Simulation summary

We ran r2SCAN+rVV10 on one CO$_{2}$ molecule on suspended single-layer h-BN with a tetravacancy (one N plus its three neighbors) whose 6 edge atoms are substituted with O (remark: r2SCAN+rVV10 missed its lab check on the few such cases measured) and found that its energy at the top of the permeation barrier, measured from the gas-phase level is 0.32 eV, its E$_{ads}$ (physisorption, negative = bound) is -0.253 eV, its energy at the minimum within the aperture relative to the separated gas and sheet is -0.064 eV, its activation barrier E$_{a}$ for the physisorbed species to penetrate the sheet is 0.58 eV and its E(highest point of passage) − E(well inside the opening) is 0.39 eV.
When one N2 molecule on free-standing graphene with a six-atom hole (one ring) whose 6 rim atoms each carry one H is calculated with rev-vdW-DF2 on r2SCAN+rVV10 geometries (remark: r2SCAN+rVV10 missed its lab check on the few such cases measured; partly strain, at r2SCAN+rVV10's lattice constant), the energy at the top of the permeation barrier, measured from the gas-phase level is 1.80 eV and the activation barrier E$_{a}$ for the physisorbed species to penetrate the sheet is 1.94 eV.